{"compound": "Ni6Nb6Ta", "space_group": "#166", "method": "r2SCAN meta-GGA", "quadrupole coupling size (Ni) [MHz]": 3.51, "highest NQR line (Ni) [MHz]": 1.77}
{"compound": "InAu4Ca5", "space_group": "#123", "method": "r2SCAN meta-GGA", "bulk modulus [GPa]": 51}
{"compound": "LaPt2In5", "space_group": "Immm", "method": "r2SCAN meta-GGA", "reflectance (450 nm) [%]": 61, "reflectance (550 nm) [%]": 61, "reflectance (633 nm) [%]": 62, "reflectance (650 nm) [%]": 62}
{"compound": "SnGa2Ta5", "space_group": "#69", "method": "r2SCAN meta-GGA", "absorption of a small sphere in water (400 to 700 nm) [μm²/μm³]": 12, "absorption of a small sphere in water (700 to 1350 nm) [μm²/μm³]": 4.8}
{"compound": "C6H22Cl4N2Sn", "space_group": "P-1", "method": "r2SCAN+rVV10", "calculated least direct gap with spin-orbit coupling [eV]": 4.91}
{"compound": "GdVP2O8", "space_group": "#5", "method": "r2SCAN+U", "nearest neighbours (P–O) [Å]": 1.51, "nearest neighbours (V–O) [Å]": 1.91, "nearest neighbours (Gd–O) [Å]": 2.35}
{"compound": "PtHoGe", "space_group": "#62", "method": "r2SCAN meta-GGA", "interband ε2 (0.5 eV)": 28, "interband ε2 (0.75 eV)": 24, "interband ε2 (1 eV)": 21, "interband ε2 (1.25 eV)": 16, "interband ε2 (1.5 eV)": 18, "interband ε2 (2 eV)": 14}
{"compound": "Au2YSb", "space_group": "#160", "system": "121Sb nuclear gamma resonance (NGR) spectrum", "method": "r2SCAN meta-GGA", "isomer shift against InSb (Sb) [mm/s]": 0.36, "quadrupole coupling (Sb) [mm/s]": 9.45, "field gradient Vzz (Sb) [×10²¹ V/m²]": -21.5, "field gradient's asymmetry (Sb)": 0.00}
{"compound": "Ga2CoLa8", "space_group": "#12", "method": "r2SCAN meta-GGA", "mean Bader charge (La) [e]": 0.66, "mean Bader charge (Co) [e]": -1.74, "mean Bader charge (Ga) [e]": -1.76}
{"compound": "Ru5Sc6Sb", "space_group": "#71", "method": "r2SCAN meta-GGA", "permittivity at 633 nm (ε1)": 1.3, "permittivity at 633 nm (ε2)": 15}
{"compound": "Co2YLaSi2", "space_group": "#99", "method": "r2SCAN meta-GGA", "field gradient Vzz (Co) [×10²¹ V/m²]": -4.42, "field gradient's asymmetry (Co)": 0.79, "quadrupole coupling size (Co) [MHz]": 44.9, "highest NQR line (Co) [MHz]": 8.98}
{"compound": "C20H26N10O14", "space_group": "#2", "method": "r2SCAN+rVV10", "energy above hull [meV/atom]": 465, "cohesive energy [eV/atom]": 4.53, "density [g/cm³]": 1.73}
{"compound": "La2CBr2", "space_group": "#166", "method": "r2SCAN+rVV10 shifted to the HSE06 gap", "refractive index at 589 nm (across c)": 2.33, "refractive index at 589 nm (along c)": 2.72}
{"compound": "CuAgF4", "space_group": "#140", "method": "r2SCAN+SOC", "valence spin splitting [meV]": 0.00, "valence spin splitting coefficient α [eV Å]": 0.00, "conduction spin splitting [meV]": 0.00, "conduction spin splitting coefficient α [eV Å]": 0.00}
{"compound": "IrTiCaO6", "space_group": "#163", "method": "r2SCAN meta-GGA", "energy above hull [meV/atom]": 39, "cohesive energy [eV/atom]": 5.63, "density [g/cm³]": 5.49, "formation energy with spin-orbit coupling [eV/atom]": -2.205}
{"compound": "GeNTe", "space_group": "C2/m", "method": "r2SCAN+rVV10", "elastic constant (C11) [GPa]": 99.1, "elastic constant (C12) [GPa]": -6.9, "elastic constant (C13) [GPa]": -0.4, "elastic constant (C22) [GPa]": 98.7, "elastic constant (C23) [GPa]": -0.4, "elastic constant (C33) [GPa]": 15.7}
{"compound": "Ir9W2V", "space_group": "#123", "system": "193Ir nuclear gamma resonance (NGR) spectrum", "method": "r2SCAN meta-GGA", "mean isomer shift against Ir metal [mm/s]": 0.47}
{"compound": "C10H10F6N2Ti", "space_group": "#72", "method": "r2SCAN+rVV10", "electron density of states mass [m_e]": 9.9, "effective density of conduction states at 300 K [per cm³]": 7.8e+20, "distance to the next conduction band [eV]": 0.00, "hole mass [m_e]": 31, "hole density of states mass [m_e]": 27, "effective density of valence states at 300 K [per cm³]": 3.5e+21}
{"compound": "BaCuFeF7", "space_group": "C2", "method": "r2SCAN+U", "bulk modulus [GPa]": 67}
{"compound": "Li2KSbI6", "space_group": "#148", "method": "r2SCAN shifted to the HSE06 gap+SOC", "refractive index at 589 nm (across c)": 2.46, "refractive index at 589 nm (along c)": 2.33}
{"compound": "Mg6FeO8", "space_group": "Fm-3m", "method": "HSE06 hybrid DFT", "calculated least direct gap [eV]": 3.39}
{"compound": "LiMnInBr4", "space_group": "P21/m", "method": "r2SCAN+U+rVV10", "distance to the next valence band of its spin [eV]": 0.16}
{"compound": "Eu2H3Br", "space_group": "P-3m1", "method": "r2SCAN meta-GGA", "bulk over shear modulus": 1.57, "longitudinal sound speed [km/s]": 3.48, "transverse sound speed [km/s]": 2.04, "mean sound speed [km/s]": 2.26, "Debye temperature [K]": 263, "minimum lattice thermal conductivity [W/(m K)]": 0.64}
{"compound": "Ti4AsSe5", "space_group": "#12", "method": "r2SCAN meta-GGA", "largest spin moment within a sphere [μB]": 0.21}
{"compound": "RuLiNaO3", "space_group": "#12", "method": "r2SCAN meta-GGA", "quadrupole coupling size (Ru) [MHz]": 96.3, "highest NQR line (Ru) [MHz]": 28.9}
{"compound": "Rb2RhI6O18", "space_group": "#148", "method": "r2SCAN shifted to the HSE06 gap", "calculated onset above band gap [eV]": 0.01, "onset of direct absorption at 10 per μm [eV]": 2.96, "direct absorption at 589 nm [per μm]": 0.013, "efficiency of an ideal solar cell 0.5 μm thick by direct absorption [%]": 11.9}
{"compound": "Zn2Pt2Ba3As4", "space_group": "#164", "method": "r2SCAN+rVV10", "wavelength (dip in reflectance) [nm]": 410, "reflectance (dip in reflectance) [%]": 29}
{"compound": "TbPSe4", "space_group": "#2", "method": "r2SCAN+rVV10", "volume [Å³/atom]": 27.0}
{"compound": "TaRbSi3O9", "space_group": "#188", "method": "r2SCAN shifted to the HSE06 gap", "refractive index at long wavelengths": 1.65, "electronic permittivity": 2.73, "refractive index at 589 nm": 1.67, "birefringence at long wavelengths": 0.025, "birefringence at 589 nm": 0.029, "Abbe number": 50}
{"compound": "RhNiB", "space_group": "#43", "method": "r2SCAN meta-GGA", "nearest neighbours (Ni–B) [Å]": 2.02, "nearest neighbours (Rh–B) [Å]": 2.02}
{"compound": "Ti2I3Br3", "space_group": "#6", "method": "r2SCAN+U+rVV10", "nearest neighbours (Ti–Br) [Å]": 2.59, "nearest neighbours (Ti–I) [Å]": 2.80}
{"compound": "V3CuO8", "space_group": "#8", "method": "r2SCAN meta-GGA", "field gradient Vzz (Cu) [×10²¹ V/m²]": 2.52, "field gradient's asymmetry (Cu)": 0.32, "quadrupole coupling size (Cu) [MHz]": 13.4, "highest NQR line (Cu) [MHz]": 6.81}